DFT results

Formula, Case, Method, Remark, Result
solid C12H28O4Si (SMILES CC(C)O[Si](OC(C)C)(OC(C)C)OC(C)C), "molecular crystal, space group I41/a, 2 formula units per primitive cell", r2SCAN+rVV10//rev-vdW-DF2, the same calculation in rev-vdW-DF2 missed its lab check on differences between like compounds, static sublimation energy without vibrational contributions 110.1 kJ mol⁻¹; ΔH_subl at T = 298 K 105.6 kJ mol⁻¹
sublimation 1/2 Ga2(tBu-dad)2H2(s) → GaC10H21N2(g), "molecular crystal, space group P21/c, 2 formula units per primitive cell, an ordered model of a disordered crystal", PBE0-D4//rev-vdW-DF2, the same calculation in rev-vdW-DF2 missed its lab check on differences between like compounds, "static sublimation energy without vibrational contributions 127.2 kJ mol⁻¹; subl. enthalpy (298 K, ΔE_static − 2RT approximation) 122.2 kJ mol⁻¹"
solid Ir(C5Me5)(cod), "molecular crystal, space group P21/c, 4 formula units per primitive cell, hypothetical packing copied from the Co analogue", r2SCAN-D4//rev-vdW-DF2, the same calculation in rev-vdW-DF2 missed its lab check on differences between like compounds, "static sublimation energy without vibrational contributions 102.6 kJ mol⁻¹; subl. enthalpy (298 K, ΔE_static − 2RT approximation) 97.6 kJ mol⁻¹; D4 dispersion contribution to the static sublimation energy 71.9 kJ mol⁻¹"
the sublimation 1/6 Al6(C3H7N)6H6(s) → AlC3H8N(g) (C3H7N has SMILES CC(C)[N-2]), "molecular crystal, space group P-1, 4 formula units per primitive cell", PBE0-D4//rev-vdW-DF2, the same calculation in rev-vdW-DF2 missed its lab check on differences between like compounds, "static sublimation energy without vibrational contributions 558.8 kJ mol⁻¹; subl. enthalpy (298 K, ΔE_static − 2RT approximation) 553.9 kJ mol⁻¹"
solid Ta(NtBu)(NMe2)3, "molecular crystal, space group R-3, 2 formula units per primitive cell, hypothetical packing copied from the Nb analogue, an ordered model of a disordered crystal", rev-vdW-DF2, this method missed its lab check on differences between like compounds; this functional's sublimation energies depend on the pseudopotentials, "static sublimation energy without vibrational contributions 102.1 kJ mol⁻¹; ΔH_subl at T = 298 K 97.4 kJ mol⁻¹; crystal dissociation energy into unrelaxed monomers 103.3 kJ mol⁻¹; ΔE_relax (isolated molecule, crystal geometry → optimized geometry) -1.2 kJ mol⁻¹"
the sublimation 1/2 In2(C6H14NO)2(Me)4(s) → InC8H20NO(g) (C6H14NO has SMILES CNCC(C)(C)C[O-]), "molecular crystal, space group P21/c, 2 formula units per primitive cell, hypothetical packing copied from the Al analogue", PBE0-D4//rev-vdW-DF2, the same calculation in rev-vdW-DF2 missed its lab check on differences between like compounds, "static sublimation energy without vibrational contributions 128.7 kJ mol⁻¹; subl. enthalpy (298 K, ΔE_static − 2RT approximation) 123.8 kJ mol⁻¹"
the sublimation 1/2 Zn2(S2CNEt2)2(Et)2(s) → ZnC7H15NS2(g), "molecular crystal, space group P21/c, 2 formula units per primitive cell", r2SCAN+rVV10//rev-vdW-DF2, the same calculation in rev-vdW-DF2 missed its lab check on differences between like compounds, static sublimation energy without vibrational contributions 131.1 kJ mol⁻¹; ΔH_subl at T = 298 K 127.6 kJ mol⁻¹
solid Cu(tfac)2, "molecular crystal, space group P-1, 1 formula unit per primitive cell", r2SCAN-D4//rev-vdW-DF2, the same calculation in rev-vdW-DF2 missed its lab check on differences between like compounds, static sublimation energy without vibrational contributions 130.4 kJ mol⁻¹; ΔH_subl at T = 298 K 123.9 kJ mol⁻¹; D4 dispersion contribution to the static sublimation energy 66.2 kJ mol⁻¹
solid Ga(C4H11N)(Me)Cl2 (C4H11N has SMILES CC(C)(C)N), "molecular crystal, space group P212121, 4 formula units per primitive cell, hypothetical packing copied from the Al analogue", r2SCAN-D4//rev-vdW-DF2, the same calculation in rev-vdW-DF2 missed its lab check on differences between like compounds, static sublimation energy without vibrational contributions 112.3 kJ mol⁻¹; ΔH_subl at T = 298 K 106.9 kJ mol⁻¹; D4 dispersion contribution to the static sublimation energy 46.4 kJ mol⁻¹
solid Ta(C7H7)(C5H4Me) (C7H7 has SMILES C1=CC=C[CH-]C=C1), "molecular crystal, space group P21/c, 4 formula units per primitive cell", PBE0-D4//rev-vdW-DF2, the same calculation in rev-vdW-DF2 missed its lab check on differences between like compounds, "static sublimation energy without vibrational contributions 91.3 kJ mol⁻¹; subl. enthalpy (298 K, ΔE_static − 2RT approximation) 86.3 kJ mol⁻¹; D4 dispersion contribution to the static sublimation energy 92.8 kJ mol⁻¹"
solid Ga(C3H9Sb)Cl3 (C3H9Sb has SMILES [CH3][Sb]([CH3])[CH3]), "molecular crystal, space group Pnma, 4 formula units per primitive cell", r2SCAN+rVV10//rev-vdW-DF2, the same calculation in rev-vdW-DF2 missed its lab check on differences between like compounds, static sublimation energy without vibrational contributions 127.9 kJ mol⁻¹; ΔH_subl at T = 298 K 121.8 kJ mol⁻¹
solid Co(C15H21Si) (C15H21Si has SMILES CC1=C(C)C(C[Si](C)(C)c2ccc[cH-]2)=C1C), "molecular crystal, space group P-1, 4 formula units per primitive cell", r2SCAN+rVV10//rev-vdW-DF2, the same calculation in rev-vdW-DF2 missed its lab check on differences between like compounds, "static sublimation energy without vibrational contributions 103.3 kJ mol⁻¹; subl. enthalpy (298 K, ΔE_static − 2RT approximation) 98.3 kJ mol⁻¹"